PBEsol gives a (110)-oriented WPtNi surface [No. 107] (5.8 Å thick layer) a surface formation energy of 2.97 J/m².
r²SCAN predicts that phosphorus at the nitrogen position (PN) (site 2 of 2) in Zr4InN3 [No. 194] (substituted fraction x = 1/18) has a density of states N(E) averaged over approximately E_F ± 0.4 eV of 0.279 states/eV per atom.
PBEsol predicts that BaGa5 [No. 191] has a density of states N(E) averaged over approximately E_F ± 0.2 eV of 0.473 states/eV per atom.
PBEsol gives the (0001) surface of Sc2Ni6Si [P-3m1] (15.9 Å film) a density of states N(E) averaged over approximately E_F ± 0.2 eV of 0.482 states/eV per atom.
PBEsol predicts that a (110)-oriented GdPtSi surface [No. 109] (5.8 Å thick layer) has a work function of 3.82 eV.
BEEF-vdW predicts that Cd2GeSiP4 [I-4] has a mean atomic volume of 22.6 Å³/atom.
r²SCAN predicts that a neutral B vacancy (site 2 of 3) in AlB3P4 [R3m] (32-atom cell) has a mean radial displacement of the defect's first coordination shell (positive outward) of 0.046 Å and a maximum host-atom displacement of 0.084 Å.
PBEsol predicts that Cr4Ga [No. 87] has an E_form of -0.02 eV/atom.
r²SCAN gives a neutral interstitial fluorine atom (F_{i}) in Mg3Zn4S7 [No. 8] (42-atom simulation cell) a maximum host-atom displacement of 0.343 Å.
OFR2 gives a (100)-oriented Hf2MoSi2 surface [No. 127] (13.2 Å thick layer) a calculated bandgap energy of 0.00 eV.
rev-vdW-DF2 gives zinc at the platinum position (ZnPt) in NbMo5Pt2 [No. 115] (substituted fraction x = 1/8) a density of states N(E) averaged over approximately E_F ± 0.4 eV of 0.984 states/eV per atom.
PBEsol predicts that MgAuF5 [No. 2] has a lattice parameter along the a axis of 3.813 Å, a b-axis lattice constant of 5.049 Å and a lattice parameter c of 5.429 Å.
SCAN+rVV10 predicts that strontium at the barium position (SrBa) (site 1 of 2) in Ba3Hf2InO9 [No. 164] (substituted fraction x = 1/6) (remark: doubtful: it includes the strain energy of another functional's geometry) has a substitution energy of 0.31 eV.
PBE0 predicts that a neutral iodine-on-thallium antisite defect (ITl) in TlIO3 [No. 160] (45-atom simulation cell) has a total spin magnetic moment of the cell of 2 Bohr magnetons and a largest local spin magnetic moment μ_spin of 1.177 Bohr magnetons.
PBEsol+DMFT predicts that a neutral nickel vacancy (VNi) in La2Ni2Sn [No. 127] (30-atom simulation cell) has a maximum long-time d-shell magnetic moment in the paramagnetic phase of 0.073 Bohr magnetons and an instantaneous d-shell moment (maximum over sites) of 1.001 Bohr magnetons.
BLYP gives Co substituting for Ni in Li2NiCuO4 [P2/m] (1 in 4) a density of states N(E) averaged over approximately E_F ± 0.4 eV of 0.265 states/eV per atom, a near-E_F spin polarization of -17.62 %, a total spin magnetic moment of the cell of 0.807 Bohr magnetons and a largest local spin magnetic moment μ_spin of 0.432 Bohr magnetons.
HSE06 gives a (100)-oriented CrRu3 surface [No. 44] (8.0 Å thick layer) a density of states N(E) averaged over approximately E_F ± 0.2 eV of 0.743 states/eV per atom.
HISS predicts that a (101)-cut slab of Nb5Ga3 (ca. 11 Å thick, outermost niobium exchanged for hafnium) has a work function of 3.83 eV.
M08-SO predicts that a neutral interstitial cobalt atom (Co_{i}) in 4H-SiC (72-atom simulation cell) has a total spin magnetic moment of the cell of 1 Bohr magnetons and a largest local spin magnetic moment μ_spin of 0.895 Bohr magnetons.
PET-OMat-S+D3(BJ) (machine-learned potential) gives CaSrZnBi2 [Cmc21] a Debye temperature from elastic wave velocities of 175.9 K.
HSE06 predicts that a (100)-oriented LaTl5S4 surface [No. 12] (16.6 Å thick layer) has a calculated bandgap energy of 1.72 eV.
r²SCAN gives beryllium at the tin position (BeSn) in Ca2SnO4 [No. 55] (substituted fraction x = 1/4) a calculated energy of the lowest unoccupied state relative to the highest occupied state of 0.665 eV.
rVV10 gives the (110) surface of ScAgZnAl [F-43m] (9.1 Å film) a density of states N(E) averaged over approximately E_F ± 0.2 eV of 0.504 states/eV per atom.
rev-vdW-DF2 predicts that AuNi5Se8 [No. 119] has a density of states N(E) averaged over approximately E_F ± 0.4 eV of 0.628 states/eV per atom.
r²SCAN predicts that a neutral nitrogen vacancy (VN) in Hf3GaN [No. 63] (30 atoms per supercell, pure elements as reference) (remark: doubtful) has a formation enthalpy of 4.64 eV.
HSE12s predicts that the (001) surface of Ba2Ca3Ag2 [C2/m] (8.8 Å film) has a work function of 2.77 eV.
HSE12 predicts that gold at the palladium position (AuPd) (8-fold site) in BaPd5 [No. 191] (substituted fraction x = 1/30) has a density of states N(E) averaged over approximately E_F ± 0.4 eV of 0.514 states/eV per atom.
vdW-DF-C09 gives the (110) surface of V2Cr2GaSe8 [Imm2] (15.1 Å film) (remark: doubtful: it includes the strain energy of another functional's geometry) a surface formation energy of 0.54 J/m².
optPBE-vdW gives the (110) surface of VMnCoSi [F-43m] (5.9 Å film) a calculated bandgap energy of 0.00 eV.
r2SCAN+D3(BJ) gives a sheet of Sc2CF2 [R-3m] (1 layer) a cleaving energy of 0.33 J/m².
r²SCAN predicts that a (110)-oriented RhSn4 surface [No. 142] (8.9 Å thick layer) has a density of states N(E) averaged over approximately E_F ± 0.2 eV of 0.361 states/eV per atom.
PBEsol gives a (11-20)-oriented InSnBr3 surface [No. 161] (8.0 Å thick layer) an electron affinity of 3.49 eV.